{"formula": "pristine W(110)", "case": "reaction Mo(C6H6)2 → C12H11Mo* + H* (by C-H scission) at a full inhibitor layer of butanethiol (bound by BuSH → C4H9* + S* + ½ H2; 2.7 per nm²), surface cell area 1.48 nm², p = 10 Pa", "xc": "transition-state theory on r2SCAN+rVV10", "remark": "not checked against measurements; a structure isn't fully relaxed; from a constrained structure, not a true saddle; the inhibitors move aside, over an unknown barrier; the top may be a constrained point on the way into the layer; the true top may be higher; with estimated vibrations", "log10 of the reaction probability per surface collision at 250 °C": -16.1}
{"formula": "gas-phase reaction C6H5NH2 + Si(CH3)(OSiH3)3 → CH4 + Si(OSiH3)3(NHC6H5)", "case": "second reactant: a molecular model of a methyl; surface modeled: a low-k organosilicate", "xc": "transition-state theory with Eckart tunneling on ωB97M-V//ωB97X-D3(BJ)", "remark": "not checked against measurements", "log10 of the ratio of reaction rate to collision rate at 100 °C in the high-pressure limit": -34.7, "log10 of the ratio of reaction rate to collision rate at 200 °C in the high-pressure limit": -29.2, "log10 of the ratio of reaction rate to collision rate at 300 °C in the high-pressure limit": -25.4, "log10 of the ratio of reaction rate to collision rate at 400 °C in the high-pressure limit": -22.7}
{"formula": "gas-phase insertion Si(CH3)3(N(CH3)2) + SiCl2 → CH3N(CH3)Si(CH3)2SiCl2CH3", "xc": "transition-state theory with Eckart tunneling on ωB97M-V//ωB97X-D3(BJ)", "remark": "this method missed its lab check on rates; may be far slower at low pressure", "log10 of the ratio of reaction rate to collision rate at 100 °C in the high-pressure limit": -20.0, "log10 of the ratio of reaction rate to collision rate at 200 °C in the high-pressure limit": -17.3, "log10 of the ratio of reaction rate to collision rate at 300 °C in the high-pressure limit": -15.5, "log10 of the ratio of reaction rate to collision rate at 400 °C in the high-pressure limit": -14.2}
{"formula": "gas-phase silylation Ni(acac)2 + SiH4 → Ni(SiH3)(acac) + Hacac", "case": "Hacac: acetylacetone (enol), acac: acetylacetonate", "xc": "transition-state theory with Eckart tunneling on ωB97M-V//ωB97X-D3(BJ) (ωB97X-V for some structures)", "remark": "not checked against measurements; a ground state's spin is unsure", "log10 of the ratio of reaction rate to collision rate at 100 °C in the high-pressure limit": -24.0, "log10 of the ratio of reaction rate to collision rate at 200 °C in the high-pressure limit": -19.7, "log10 of the ratio of reaction rate to collision rate at 300 °C in the high-pressure limit": -16.9, "log10 of the ratio of reaction rate to collision rate at 400 °C in the high-pressure limit": -14.9}
{"formula": "wurtzite CoO(0001) with 5.7 bridging OH per nm² (a model of cobalt's native oxide)", "case": "reaction OH* + BuPO3H2 → O2P(OH)Bu* + H2O (BuPO3H2 = butylphosphonic acid), 1.40 nm² cell, gas at 10 Pa", "xc": "transition-state theory on optB88-vdW//r2SCAN+rVV10", "remark": "r2SCAN+rVV10 missed its lab check on sticking probabilities; an upper limit; no saddle was found; this method nearly closes the oxide's gap; with estimated vibrations", "log10 of the reaction probability per surface collision at 250 °C": 0.0}
{"formula": "the gas-phase reaction Hf(MeCp)2(CH3)2 + HOSiH2OSiH2OH → Hf(OSiH2OSiH2OH)(MeCp)2(CH3) + CH4", "case": "second reactant: a molecular model of a pair of neighbouring silanols; surface modeled: silica", "xc": "transition-state theory with Eckart tunneling on ωB97M-V//ωB97X-D3(BJ)", "remark": "not checked against measurements; a proton relay through the neighboring OH wasn't searched, and can be far lower; overstated, as the saddle lies below the reactants", "log10 of the ratio of reaction rate to collision rate at 100 °C in the high-pressure limit": -8.3, "log10 of the ratio of reaction rate to collision rate at 200 °C in the high-pressure limit": -8.3, "log10 of the ratio of reaction rate to collision rate at 300 °C in the high-pressure limit": -8.4, "log10 of the ratio of reaction rate to collision rate at 400 °C in the high-pressure limit": -8.4}
{"formula": "exchange reaction SiBr4(g) + AlCl3(g) → SiBr3Cl(g) + AlBrCl2(g)", "xc": "transition-state theory with Eckart tunneling on ωB97M-V//ωB97X-D3(BJ)", "remark": "not checked against measurements", "log10 of the ratio of reaction rate to collision rate at 100 °C in the high-pressure limit": -13.8, "log10 of the ratio of reaction rate to collision rate at 200 °C in the high-pressure limit": -12.0, "log10 of the ratio of reaction rate to collision rate at 300 °C in the high-pressure limit": -10.8, "log10 of the ratio of reaction rate to collision rate at 400 °C in the high-pressure limit": -10.0}
{"formula": "amorphous Si3N4 with surface densities of 4.3 NH2 and 4.3 NH per nm²", "case": "reaction N-H* + Si2Cl6 → N-Si(SiCl3)Cl2* + HCl, surface cell area 1.16 nm², p = 10 Pa", "xc": "transition-state theory on rev-vdW-DF2//r2SCAN+rVV10", "remark": "this method missed its lab check on sticking probabilities; its edge-sharing tetrahedra may be unusually reactive; one patch of a glass that a learned potential made; the slab has a lower form", "log10 of the reaction probability per surface collision at 250 °C": -2.5}